Calculated properties

With Boltzmann equation in PET-MAD, on a structure that the potential relaxed and DFT didn't, we obtain for MgZn2BeO4 [Pmn21] (temperature: 300) a share of the lattice thermal conductivity that is tunnelling between modes at 300 K by the Boltzmann equation in a learned potential of 1.00 %, a share of the heat-carrying phonons' scattering that is by four-phonon collisions at 300 K by the Boltzmann equation in a learned potential of 4.0 %, a free path beyond which half of the heat is carried at 300 K by the Boltzmann equation in a learned potential of 126.2 nm, a lattice thermal conductivity along a at 300 K by the Boltzmann equation in a learned potential of 22.07 W/(m K), a lattice thermal conductivity along b at 300 K by the Boltzmann equation in a learned potential of 19.03 W/(m K) and a lattice thermal conductivity along c at 300 K by the Boltzmann equation in a learned potential of 22.88 W/(m K).